WIr₂Pt (Ama2) by DFT (r2SCAN) -> average Bader charge of W 1.36 e, average Bader charge of Ir -0.42 e, average Bader charge of Pt -0.52 e
CaAu₂Bi (Amm2) by DFT (r2SCAN) -> average Bader charge of Ca 1.45 e, average Bader charge of Au -0.87 e, average Bader charge of Bi 0.28 e
Ni₅IrZn₆ (Cmmm) by DFT (r2SCAN) -> average Bader charge of Ni -0.18 e, average Bader charge of Ir -0.94 e, average Bader charge of Zn 0.31 e
SrNi₆Cu₆ (Immm) by DFT (r2SCAN) -> average Bader charge of Sr 1.32 e, average Bader charge of Ni -0.22 e, average Bader charge of Cu 0.00 e
C5H10N2O5 (C2/c) by r2SCAN+rVV10 -> average Bader charge of C 1.08 e, average Bader charge of H 0.36 e, average Bader charge of O -1.26 e, average Bader charge of N -1.33 e
C₁₅H₁₀Cl₃HgN₃O (P1̄) by r2SCAN+rVV10 -> average Bader charge of Hg 0.90 e, average Bader charge of C 0.28 e, average Bader charge of O -1.23 e, average Bader charge of N -1.31 e, average Bader charge of H 0.13 e, average Bader charge of Cl -0.41 e
KH₂F₃ (C2/c) by DFT (r2SCAN) -> average Bader charge of K 0.91 e, average Bader charge of H 0.74 e, average Bader charge of F -0.80 e
B2 NiGa (Pm3̄m) by DFT (r2SCAN) -> average Bader charge of Ni -0.34 e, average Bader charge of Ga 0.34 e
LaNiSi2 (Cmcm) by DFT (r2SCAN) -> average Bader charge of La 1.48 e, average Bader charge of Ni -0.72 e, average Bader charge of Si -0.38 e
La₄Zn₃Bi₈ (I4̄2m) by r2SCAN+rVV10 -> average Bader charge of La 1.46 e, average Bader charge of Zn 0.04 e, average Bader charge of Bi -0.74 e
Ca3PdAl3 (C2/m) by DFT (r2SCAN) -> average Bader charge of Ca 1.33 e, average Bader charge of Pd -2.65 e, average Bader charge of Al -0.45 e
MnPt₆Cu (P4/mmm) by DFT (r2SCAN) -> average Bader charge of Mn 1.14 e, average Bader charge of Pt -0.27 e, average Bader charge of Cu 0.49 e
Pb₂GdAl₃O₈ (Pn3̄m) by DFT (r2SCAN) -> average Bader charge of Pb 1.35 e, average Bader charge of Gd 2.22 e, average Bader charge of Al 2.57 e, average Bader charge of O -1.58 e
Ba₃Pt₃Zn (Cmcm) by DFT (r2SCAN) -> average Bader charge of Ba 1.18 e, average Bader charge of Pt -1.22 e, average Bader charge of Zn 0.14 e
RaAg₆F₁₂ (R3̄m) by DFT (r2SCAN) -> average Bader charge of Ag 1.08 e, average Bader charge of Ra 1.76 e, average Bader charge of F -0.69 e
Lu₂O₂ICl (C2/m) by r2SCAN+rVV10 -> average Bader charge of Lu 2.14 e, average Bader charge of O -1.42 e, average Bader charge of I -0.69 e, average Bader charge of Cl -0.76 e
ScZr₄TiSi₄ (P4/m) by DFT (r2SCAN) -> average Bader charge of Sc 1.35 e, average Bader charge of Zr 1.17 e, average Bader charge of Ti 0.93 e, average Bader charge of Si -1.74 e
Sc₂HfZn₂ (Cmcm) by DFT (r2SCAN) -> average Bader charge of Sc 1.26 e, average Bader charge of Hf 0.31 e, average Bader charge of Zn -1.41 e
NbPOCl₈ (Pnma) by r2SCAN+rVV10 -> average Bader charge of Nb 2.51 e, average Bader charge of P 3.26 e, average Bader charge of O -1.47 e, average Bader charge of Cl -0.54 e
Pt₃Ag₅ (C2/m) by DFT (r2SCAN) -> average Bader charge of Pt -0.17 e, average Bader charge of Ag 0.10 e
ScMgZrTi (P4mm) by DFT (r2SCAN) -> average Bader charge of Sc 0.90 e, average Bader charge of Mg 0.31 e, average Bader charge of Zr -0.77 e, average Bader charge of Ti -0.44 e
Cs₂YUSe₄ (P2/m) by r2SCAN+rVV10 -> average Bader charge of Cs 0.77 e, average Bader charge of Y 1.96 e, average Bader charge of U 1.85 e, average Bader charge of Se -1.34 e
MnAlF₅ (C2/c) by r2SCAN+U -> average Bader charge of Mn 1.69 e, average Bader charge of Al 2.65 e, average Bader charge of F -0.87 e
VCr2PtN (P4/mmm) by DFT (r2SCAN) -> average Bader charge of V 1.36 e, average Bader charge of Cr 1.07 e, average Bader charge of Pt -1.76 e, average Bader charge of N -1.73 e